Task: estimate the r2SCAN meta-GGA result for B33 NiZr.
Answer: ρ 7.52 g/cm3, ΔE vs. competing phases -68 meV atom⁻¹, E_coh per atom 5.63 eV/atom and DOS at the Fermi level 0.49 per eV per atom
In the lab, it shows a cohesive energy of 5.88 eV per atom (B33 (CrB type)).

Task: estimate the r2SCAN meta-GGA result for ZrHf2YN4 in R-3m, #166.
Answer: ρ 9.98 g/cm3, ΔE vs. competing phases 30 meV atom⁻¹, E_coh per atom 7.16 eV/atom and DOS at the Fermi level 0.28 per eV per atom

Q: What does r2SCAN meta-GGA give for SrSc7Se4S4 in Pmmm?
A: The ρ is 4.39 g/cm3, the E_coh per atom is 5.20 eV/atom and the DOS at the Fermi level is 0.582 per eV per atom.

Q: What does r2SCAN meta-GGA give for Ca3BN3 in P4/mmm, #123?
A: The ρ is 2.82 g/cm3, the ΔE vs. competing phases is -53 meV atom⁻¹ and the E_coh per atom is 5.10 eV/atom.